We ran LAK on r2SCAN geometries on an O atom (bonded to 2 In and 2 Zn; 3.03 Å from the defect) at an O vacancy (charge 0; the missing O was bonded to 4 Zn; nearest metals Zn at 1.6 Å, Zn at 1.6 Å, Zn at 1.7 Å, Zn at 2.1 Å and Ga at 3.5 Å) in amorphous indium gallium zinc oxide with an atomic ratio of In:Ga:Zn = 5:1:6 (remark: such values missed their lab check; a learned potential made the glass; the sign means little, as η is near 1) and found that its ¹⁷O QCC (C_Q) is -1.21 MHz. When Ir on Si's site in zinc-blende SiGe in F-43m (an ordered alloy, charge 0, spin 1/2, about C3v symmetry, nucleus: Si with 4 Ge at 2.40 Å, 7.78 Å from the atom with the most spin, mean of 3 alike) is calculated with HSE06 hybrid DFT (remark: rough, as it's sensitive to the k-mesh; the isotropic part lacks core polarization), the isotropic hyperfine interaction with the ²⁹Si nucleus is -5.84 MHz and the anisotropic part b of the silicon-29 hyperfine interaction (where A∥ = a + 2b) is -1.26 MHz. When a freestanding Hf0.5Zr0.5O2 membrane with (010) faces and 8 cation layers, derived from the polar oIII polymorph (Pca2_1) (polar along c, Hf and Zr ordered in alternate layers, after adsorption of 2 H2O on each face of the 27 Å² cell) is calculated with HSE06 on r2SCAN+rVV10 geometries (remark: not checked against measurements; sensitive to the arrangement of H; the k-mesh can miss a band edge), the electron affinity E_vac − EC (bulk EC, avg. of both faces) is 2.28 eV. When Si–Ge oxidation by H2O2(aq) in SiGe modeled as the Si(GeH3)(OH)2-GeH3 cluster (stepwise oxidation mechanism, 2 additional explicit waters, etchant concentration 1 mol/L) is calculated with ωB97M-V/SMD//B3LYP-D4 (remark: this method missed its lab check; a lower path may exist; ωB97M-V's barriers for Ge and SiGe are far above those from measured etch rates), the Gibbs free energy of activation ΔG‡ at 25 °C for the greatest climb from the reactants or any previously reached minimum is 101.0 kJ mol⁻¹, the common logarithm of the transition-state theory (TST) rate per bond per second in 1 molar etchant at 25 °C is -4.9 and the common logarithm of the per-bond second-order rate constant k2 in L mol⁻¹ s⁻¹ (Eyring theory, 25 °C, infinite dilution) is -4.9. We ran RPBE at r2SCAN's lattice on F on O's site next to Si on Ge's site in alpha-quartz GeO2 in P3121 (charge +1, C1 symmetry, local vibrational mode: the 2nd highest of 9) (remark: its lab check passed, but had no case like this; may lie within the host's longitudinal optical band) and found that its harmonic frequency is 984 cm⁻¹. We ran harmonic transition-state theory on RPBE//rev-vdW-DF2 on H transfer from adsorbed HCOOH to the surface, leaving adsorbed COOH, on Ir(111) already bearing 1.9 MeCp ligands per square nanometer (surface cell area 1.61 nm²) (remark: any barrier to entering the layer is left out) and found that its log10 of the unblocked reaction probability per gas-surface encounter at 300 °C (no blocking by the layer) is -12.4. When a nitrogen–vacancy defect pair (N_O–V_O) in rock-salt MgO (charge +2, spin 1/2, about C2 symmetry, nucleus: O with 6 Mg at 2.09 to 2.12 Å, 3.03 Å from the atom with the most spin, mean of 2 alike) is calculated with HSE06 hybrid DFT, the ¹⁷O Fermi contact term is -2.71 MHz, the anisotropic part b of the ¹⁷O hyperfine interaction (A∥ = a_iso + 2b) is -2.74 MHz, the e²qQ/h for ¹⁷O is -0.20 MHz, the η is 0.49, the net unpaired spin inside the atomic Voronoi polyhedron is 0.014 electrons and the l = 1 component of the spin population in the atom's PAW sphere is 0.013 electrons. We ran r2SCAN+rVV10 on 4-atom palladium cluster on the (111) surface of aluminum (most stable horizontal arrangement) and found that its smallest Pd-Pd separation within the cluster is 2.84 Å, its nearest-neighbor distance to a surface Al atom is 2.39 Å, its ms of the cluster (Hirshfeld, net) is 0.0 Bohr magnetons and its E_adh (vs. isolated cluster at its as-adsorbed geometry, positive if bound) is 13.72 eV. We ran HSE06 on r2SCAN+rVV10 geometries on zinc blende Al0.67Sc0.33N co-doped with 8.33% Zn and 8.33% Ti on the cation sites (fully relaxed Al24Sc16Ti4Zn4N48 supercell, one special quasi-random structure) (remark: this method missed its lab check) and found that its calculated energy gap (counting any defect levels) is 2.87 eV. We ran ωB97X-D3(BJ) on the first-order saddle point for formation of GeH3 and OH from GeH4 and atomic O via gas-phase abstraction (on the S = 1 surface) and found that its imaginary frequency ν‡ (absolute value) is 212 cm⁻¹, its Hirshfeld partial charge summed over the first reactant's atoms is 0.08 e and its spin density summed over the first reactant's atoms is 0.25. When an O atom (bonded to 2 Ga and 1 Zn; 2.88 Å from the defect) at interstitial H (charge -1; as H on metal; nearest metals In at 1.8 Å, Zn at 1.9 Å, Ga at 2.3 Å, In at 2.6 Å and In at 3.5 Å) in amorphous indium gallium zinc oxide with an atomic ratio of In:Ga:Zn = 2:3:1 is calculated with LAK on r2SCAN geometries (remark: such values missed their lab check; a learned potential made the glass; usually not the lowest form at this charge; includes a lasting rearrangement of the glass), the ¹⁷O QCC (C_Q) is 5.26 MHz. When sodium replacing antimony in stibnite Sb2S3 in #62 (at the 4c position, 6 × S at ⟨d⟩ = 2.84 Å) is calculated with HSE06 hybrid DFT, the most positive stable charge is 2 e. We ran HSE06 hybrid DFT on a selenium–vacancy defect pair (Se_As–V_As) in ZB GaAs (spin magnetic moments of 1 and 0 μB in charge states -1 and -2, respectively, metastable in charge state -1) (remark: one charge is never the lowest (negative U); the same atoms are lower as another defect; it has rearranged away from the named sites; such energies were too low in their lab check) and found that its vertical PL energy, conduction band electron captured by the defect at q = -1 is 0.53 eV, its vertical electron photoionization energy of the defect in charge state -2 is 0.86 eV, its vertical luminescence energy for valence-band hole capture, initial defect charge -2 is 0.49 eV and its vertical photoionization energy for hole emission from charge state -1 is 0.82 eV. When interstitial H in non-crystalline In-Y oxide of metal ratio In:Y = 5:1 (-1 charge state, H–In bond lengths 1.91 Å and 1.98 Å, shortest H···O distance 2.41 Å) is calculated with r2SCAN meta-GGA (remark: a learned potential made the glass; this method's wavenumbers just missed their lab check), the highest-frequency H vibrational mode (harmonic) is 1252 cm⁻¹ and the QB(H) is -0.47 e. When 1-dimethylamino-2-propoxide (dmap*) + CH3CH2OH* → 1-dimethylamino-2-propanol (Hdmap*) + CH3CH2O* on Cu(111) (Hdmap: 1-dimethylamino-2-propanol, dmap: 1-dimethylamino-2-propoxide) is calculated with r2SCAN+rVV10//rev-vdW-DF2 (remark: the same calculation in rev-vdW-DF2 missed its lab check), the activation energy Ea (reference: reactants adsorbed separately) is 0.32 eV. We ran r2SCAN+rVV10//rev-vdW-DF2 on the reaction CH2CHCH2* → CH2CHCH* + H* on Si-terminated MnP-type RhSi(011) (axes b < a < c) precovered with 6.3 Cl per nm² (surface cell area 1.58 nm²) (remark: not checked against measurements) and found that its reaction energy with each species adsorbed separately is -0.29 eV.